With DFT (PBEsol), we obtain for SnO2 in P3_121, No. 152 a density ρ of 5.071 g/cm³, a mean nearest-neighbour (NN) spacing of 1.957 Å, a cell parameter a of 5.228 Å, a lattice parameter c of 6.256 Å and a shortest interatomic distance involving Sn of 1.957 Å. In experiments on SnO2 (phase not stated), the density is 6950 kg/m³ (tetragonal). With r2SCAN meta-GGA, we obtain for KNbS3 in R3m, No. 160 a density ρ of 3.173 g/cm³, a mean nearest-neighbour (NN) spacing of 2.497 Å, a cell parameter a of 6.897 Å, a lattice parameter c of 8.695 Å and a mean first-shell distance ⟨R⟩ for the S site of 2.265 Å. With DFT (PBEsol), we obtain for BiPFe2O6 in R3m, No. 160 (ferromagnetic (10-11) planes stacked antiferromagnetically) a density ρ of 5.835 g/cm³ and a mean nearest-neighbour (NN) spacing of 1.814 Å. With rev-vdW-DF2, we obtain for ZrTiPtSe6 in R3, No. 146 a density ρ of 6.488 g/cm³, a mean nearest-neighbour (NN) spacing of 2.578 Å, a cell parameter a of 6.227 Å, a lattice parameter c of 18.48 Å and an average distance from the Ti site to its 6 nearest neighbors of 2.565 Å. Calculations on CdCu5 in P6/mmm, No. 191 with r2SCAN meta-GGA yield a density ρ of 8.638 g/cm³, a mean nearest-neighbour (NN) spacing of 2.498 Å, a cell parameter a of 4.832 Å, a lattice parameter c of 4.089 Å and an average distance from the Cd site to its 18 nearest neighbors of 3.040 Å. With DFT (PBEsol), we obtain for Na2ClBr in Amm2, No. 38 a density ρ of 2.601 g/cm³, a mean nearest-neighbour (NN) spacing of 2.839 Å, a cell parameter a of 3.981 Å, a cell length b of 3.738 Å, a lattice parameter c of 13.84 Å and a mean first-shell distance ⟨R⟩ for the Na site of 3.114 Å. With DFT (PBE), we obtain for BaMgGa4 in Pmmm, No. 47 a density ρ of 4.839 g/cm³, a mean nearest-neighbour (NN) spacing of 2.756 Å, a cell parameter a of 4.438 Å, a cell length b of 4.557 Å, a lattice parameter c of 7.474 Å and an average distance from the Mg site to its 12 nearest neighbors of 3.365 Å. With r2SCAN meta-GGA, we obtain for MgHg2Zn2S5 in Imm2, No. 44 a density ρ of 5.280 g/cm³, a mean nearest-neighbour (NN) spacing of 2.393 Å, a cell parameter a of 3.979 Å, a cell length b of 20.12 Å, a lattice parameter c of 5.629 Å and an average distance from the Mg site to its 4 nearest neighbors of 2.429 Å. Calculations on Fe2PtCo in Pmmm, No. 47 with DFT (PBEsol) yield a density ρ of 12.46 g/cm³, a mean nearest-neighbour (NN) spacing of 2.500 Å, a cell parameter a of 2.642 Å, a cell length b of 3.515 Å, a lattice parameter c of 5.249 Å and an average distance from the Co site to its 12 nearest neighbors of 2.554 Å. With DFT (PBEsol), we obtain for MnSi in F-43m, No. 216 a density ρ of 3.665 g/cm³, a mean nearest-neighbour (NN) spacing of 2.303 Å, a cell parameter a of 5.319 Å and a shortest interatomic distance involving Mn of 2.303 Å. Measurements on MnSi (cubic, P213) find a density of 5.9 g/cm³. With DFT (PBEsol), we obtain for Y2O3 in R-3c, No. 167 a density ρ of 5.254 g/cm³, a mean nearest-neighbour (NN) spacing of 2.223 Å, a cell parameter a of 5.753 Å, a lattice parameter c of 14.94 Å and an average distance from the Y site to its 6 nearest neighbors of 2.279 Å. When Y2O3 (bcc, Ia-3) is measured, the density is 5.03 g/cm³. With DFT (PBEsol), we obtain for Ga3AlAs4 in Amm2, No. 38 a density ρ of 4.833 g/cm³ and a mean nearest-neighbour (NN) spacing of 2.461 Å.